Calculated properties

| Formula | Space group | System | Functional | Remark | Result |
|---|---|---|---|---|---|
| Si–O bond cleavage in the silicon oxynitride cluster model Si(NH2)(OH)2-OSiH3 by OH⁻ in aqueous solution | - | 3 extra explicit H2O, [etchant] = 1 M, associative pathway | ωB97M-V/SMD//B3LYP-D4 | this method missed its lab check | ΔGRC relative to isolated reactants (T = 25 °C) -5.8 kJ/mol; ΔG at 25 °C from the separated reactants to the first transition state (Si–O bond formation with hydrogen transfer) 37.9 kJ/mol; G_rel of the intermediate (adduct, 25 °C, separated reactants as reference) 8.2 kJ/mol; ΔG‡(TS2) with respect to the separated reactants for Si–O bond scission at 25 °C 23.4 kJ/mol; Gibbs free energy change from the separated reactants to the product complex at 25 °C -11.1 kJ/mol |
| amorphous InGaZnO4 (cooled at 3 K/ps) | - | O atom (bonded to 1 In, 1 Ga and 1 Zn at 1.81 to 2.09 Å), defect-free, quenched sample 1 | DFT (r2SCAN) | such values missed their lab check; a learned potential made the glass | oxygen-17 quadrupolar coupling C_Q 5.02 MHz; EFG asymmetry parameter η 0.57 |
| alpha-quartz SiO2 | P3221 | F on O's site next to F on O's site, charge +1, spin 1/2, about C1 symmetry, nucleus: F with 1 Si at 1.59 Å, part of the defect, 2.68 Å from the atom with the most spin | hybrid DFT (HSE06) | this charge is never the stable one | integrated spin magnetization in the atom's Voronoi volume 0.108 electrons; atomic s spin population ρs (PAW sphere) 0.005 electrons; atomic p spin population ρp (PAW sphere) 0.071 electrons |
| the gas-phase dissociative ionization e⁻ + CuCp(PMe3) → Cu(PMe3) + Cp⁺ + 2 e⁻ | - | - | ωB97M-V//ωB97X-D3(BJ) | not checked against measurements | thermodynamic threshold (T = 0 K) 12.04 eV |
| clean Si(001)-2×1 | - | band of the rock of NH2 bonded to Si (one mode per cell) at the reacting site after the step NH3(g) → NH2* + H* (at the two atoms of one dimer (bare Si and bare Si)), 2.4 nm² cell | DFT (PBEsol) | not checked against measurements; the product may have lower forms; rough, from few k-points | IR band intensity per simulation cell (sum over both field directions parallel to the surface) 260 km/mol |
| polar orthorhombic (Pca21) HfO2 with Nd on 18.8% of the cation sites and compensating vacancies on 4.69% of the O sites | - | stress-free, one quasi-random Hf26Nd6O61 cell | r2SCAN+rVV10 | not checked against measurements; the polar phase is strongly distorted | lattice constant a 5.268 Å; lattice constant b 5.118 Å; unit-cell dimension along the c axis 5.164 Å |
| slab model of the monoclinic HfO2 (-101) surface (P21/c, free-standing, 8 cation layers) | - | under +3% biaxial strain, clean surfaces | r2SCAN+rVV10 | this method missed its lab check | cation interlayer relaxation Δd_1,2 vs. bulk (counted from the surface inward, top and bottom averaged) -13.3 %; cation interlayer relaxation Δd_2,3 vs. bulk (counted from the surface inward, top and bottom averaged) -5.5 %; cation interlayer relaxation Δd_3,4 vs. bulk (counted from the surface inward, top and bottom averaged) 1.5 %; cation interlayer relaxation Δd_4,5 vs. bulk (counted from the surface inward, top and bottom averaged) -4.7 % |
| Cu at the Σ3 (112)[1-10] symmetric tilt grain boundary in bcc Mo | - | one solute atom per 0.73 nm² | DFT (r2SCAN) | not checked against measurements | segregation energy to the free surface, referenced to a substitutional solute in bulk Mo, most favourable site on either fracture surface (negative favours segregation) -1.14 eV |
| amorphous Ga-Zn-O with Ga:Zn = 5:1 | - | Ga atom (bonded to 5 O; 3.50 Å from the defect) at an O vacancy (charge +2; the missing O was bonded to 3 Ga; nearest metals Ga at 2.3 Å, Ga at 2.3 Å, Ga at 2.6 Å, Ga at 2.8 Å and Ga at 3.5 Å) | HSE06 on r2SCAN geometries | such values missed their lab check; a learned potential made the glass | gallium-71 quadrupolar coupling C_Q -12.8 MHz |
| heavily boron-doped ZnO (P63mc, 6.25% of the zinc replaced, 2.6×10²¹ dopant atoms/cm³) | - | regularly spaced neutral dopants, constrained to the pristine r2SCAN cell, no SO coupling | TASK on r2SCAN geometries | the same calculation in HSE06 missed its lab check | Burstein–Moss shift of the undoped host at the same electron concentration in the rigid-band approximation 1.948 eV; rigid-band conductivity effective mass of the pure host at the same free-electron density 0.559 m0; unscreened free-carrier plasma energy from rigid filling of the undoped host's conduction bands to the same electron concentration 2.55 eV |
| reaction Ir(C2H4)2(acac)(g) + 3 NH3(g) → Ir(s) + 2 C2H4(g) + 3 HCN(g) + 2 CO(g) + 13/2 H2(g) | - | acac: acetylacetonate | RPBE//rev-vdW-DF2 | this method missed its lab check, putting depositions too far uphill | reaction energy from total electronic energies 8.22 eV; free energy of reaction, ΔGr, at 200 °C and a partial pressure of 1 bar for each gas 0.13 eV; free energy of reaction, ΔGr, at 300 °C and a partial pressure of 1 bar for each gas -1.20 eV; free energy of reaction, ΔGr, at 400 °C and a partial pressure of 1 bar for each gas -2.53 eV |
| reaction Ni(acac)2* + H* → Ni(acac)* + Hacac* on Si-terminated NiSi2(111) | - | Hacac: acetylacetone (enol), acac: acetylacetonate | rev-vdW-DF2 | this method missed its lab check; the path may rise further; only an estimate, as no saddle converged | Ea relative to separately adsorbed reactants 0.92 eV |